crystal & space group & case & theory & remark & result \\
\hline
Nb2Cu & P4/nmm & (100) surface, 8.1 Å film & N12 & - & WF 3.35 eV \\
Ge4Sb2Te7 & R-3m & Cl substituting for Te (site 4 of 4), 1 in 28 & LDA & doubtful & ΔE_sub -0.45 eV \\
ordered Ta0.5Nb0.5Mo & Cmm2 & - & HSE12 & - & calculated electronic band gap 0.00 eV \\
HfZrW2C4 & C2/m & Zr_W⁰, 32-atom cell & r²SCAN+SOC & - & electronic density of states near the Fermi level (within about 0.4 eV) 0.285 states/eV per atom \\
Zr5V2C2N5 & P1 & Va_N⁰ (site 5 of 5), 28-atom cell, from the pure elements & PBEsol & doubtful: the cells may differ in a second way, such as a distortion that only some of them made, so their differences needn't come from the stated change & formation energy 3.56 eV \\
LuPtAs & P63/mmc & Al_Pt, 1 in 12 & HSE06 & - & ΔE_sub 1.33 eV \\
AuAg2Sn & I-4m2 & In_Ag (site 1 of 2), 1 in 16 & HSE06 & doubtful & ΔE_sub 0.70 eV \\
AuSn3Sb2 & I4/mmm & - & HSE06 & - & electronic density of states near the Fermi level (within about 0.4 eV) 0.393 states/eV per atom \\
Sc2Zr3Zn2 & R3m & Mg substituting for Zn (next to 4 Sc, 3 Zn and 4 Zr), 1 in 8 & HSE06 & doubtful: the average over energy may be far from the value at the Fermi level itself, and can even change the other way & electronic density of states near the Fermi level (within about 0.4 eV) 0.481 states/eV per atom \\
ordered In0.375Al0.625N & Cm & Pb_In (site 3 of 3), 1 in 9 & HSE06 & - & calculated maximum gap around the Fermi energy 2.289 eV; calculated electronic gap between occupied and empty levels 0.000 eV \\
ordered Sn0.5Ge0.5N & Ima2 & Al_Sn, 1 in 8 & LDA & - & calculated maximum gap around the Fermi energy 0.314 eV; calculated electronic gap between occupied and empty levels 0.000 eV \\
(100) ZrTi2Nb6 surface & C2/m & 9.6 Å film & HSE06 & doubtful: it includes the strain energy of another functional's geometry & surface energy 2.51 J m⁻² \\
Ga4BNP4 & Cm & - & PET-MAD-S 1.6 (machine-learned potential) & - & Voigt–Reuss–Hill shear modulus 69.45 GPa; Hill-averaged Young's modulus 170.7 GPa; ν_VRH 0.229; aggregate compressional wave velocity VP 6.748 km/s; aggregate shear-wave velocity VS 4.002 km/s; elastic Debye temperature θD 519.6 K \\
Ta3WCu4Al4 & Cm & Nb_Ta (next to 7 Al, 5 Cu, 1 Ta and 3 W), 1 in 9 & HISS & - & electronic density of states near the Fermi level (within about 0.4 eV) 0.266 states/eV per atom \\
Y6FeSn2 & P-62m & - & PBEsol & - & a-axis length 8.033 angstrom; c-axis lattice parameter 4.232 angstrom; theoretical density 5.804 g/cm3; average nearest-neighbor distance ⟨dNN⟩ 3.039 angstrom; separation of the closest pair of atoms 2.846 angstrom \\
Ag2Al & P-62m & - & PET-OMat-S (machine-learned potential) & - & atomic volume 16.9 A^3/atom \\
Cu7GaAl4 & P-1 & Va_Al⁰ (next to 3 Al, 8 Cu and 1 Ga), 24-atom cell & TM & doubtful & electronic density of states near the Fermi level (within about 0.4 eV) 0.249 states/eV per atom \\
CsCu3O2 & P-3m1 & Zn_Cu, 1 in 18 & SOGGA & doubtful: it includes the strain energy of another functional's geometry & ΔE_sub 0.90 eV \\
CuZn2GaSe4 & R3m & Va_Zn⁰ (site 2 of 2), 32-atom cell, from the pure elements & LDA & doubtful: it includes the strain energy of another functional's geometry & formation energy 0.72 eV \\
MgHgZn2Te4 & P3m1 & - & DD-PBE0 & - & calculated maximum gap around the Fermi energy 1.185 eV; calculated electronic gap between occupied and empty levels 1.185 eV \\
(110) V5Cr4Zn surface & P4/mmm & 4.1 Å film & HSE06 & - & WF 4.62 eV \\
(11-20) MgZn2SSe2 surface & P3m1 & 6.0 Å film & HSEsol & - & E_vac − E_CBM 3.26 eV \\
Ba2Mg6Ga3 & P31m & Va_Ga⁰, 33-atom cell & PBEsol & - & mean radial displacement of the defect's first coordination shell (positive outward) 0.086 angstrom; maximum atomic displacement in the host lattice 0.377 angstrom \\
Y2SiSe & R-3m & - & r²SCAN+rVV10 & - & atomic volume 24.6 A^3/atom \\